Calculated properties

formula; space group; case; functional; remark; result; experiment
MnPS3; C2/m, no. 12; +2.4% (001) biaxial strain; optB88-vdW; -; volume 21.2 Å³/atom; -
ordered Mg0.5Cd0.5Te; P3m1, no. 156; -; DFT-LDA; without LO-TO splitting; highest optical phonon frequency at Γ 264 cm⁻¹; -
Mg6As3P; R-3m; -; PET-MAD-S 1.6 (machine-learned potential); -; elastic modulus C44 40.04 GPa; -
ordered W0.5Mo0.5N; Pmm2, no. 25; +1% (001) biaxial strain; DFT (PBE); -; frequency of the lowest Γ-point optical mode (negative values denote imaginary frequencies) 80.39 cm⁻¹; -
TiBi2ZnO6; R3, no. 146; -; HSEsol; -; calculated minimum direct band gap 4.010 eV; -
Ti2GaCuS6; P4/mmm, no. 123; -; MACE-MPA-0 (machine-learned potential); -; volume 20.3 Å³/atom; -
Pd4Se; P-421c; -; DFT (r2SCAN); -; "a-axis lattice constant 5.278 Å; cell length c 5.696 Å; volumetric mass density 10.56 g cm⁻³; ⟨dNN⟩ 2.472 Å; shortest Pd–X distance (X in the first shell) 2.472 Å; longest Pd bond length in the first coordination shell 3.142 Å"; a = 5.23, c = 5.643 Å, density 10.74 g/cm³ (pycnometry)
Mg2HgSeTe2; P3m1, no. 156; -; SevenNet-l3i5 (machine-learned potential); -; frequency of the lowest Γ-point optical mode (negative values denote imaginary frequencies) 26.24 cm⁻¹; -
CoMnAs4; P2/m, no. 10; +2% (001) biaxial strain; SevenNet-0 (machine-learned potential); -; "energy relative to the unstrained structure 5.659 meV/atom; average in-plane normal stress (+ tensile, − compressive) 2.815 GPa"; -
double perovskite NiMnSc2O6; -; -; PBE+U; -; volume 10.2 Å³/atom; -
WS2; -; two-dimensional structure, ε = +6% along the shortest lattice translation, zero transverse strain; GFN1-xTB (tight binding); -; "electronic DOS in a window of about ±0.2 eV centered on the Fermi energy 0.280 states/eV per atom; energy relative to the unstrained structure 24.31 meV/atom; uniaxial membrane stress (negative in compression) 4.257 N/m"; -
HfGeO4; P-421m, no. 113; +1.2% (001) biaxial strain; PW91; -; me* 0.41 m_0; -